First-principles data

WC (tungsten monocarbide) [P-6m2], fluorine trapped by the carbon vacancy, F next to 6 W and 8 C by r2SCAN+rVV10 on rescaled r2SCAN geometries (remark: not checked against measurements) → binding energy of interstitial fluorine to the vacancy excluding ZPE (positive for attraction) 4.54 eV, trapping energy of interstitial fluorine at the vacancy (positive if trapping is favourable, including r2SCAN zero-point energy) 4.60 eV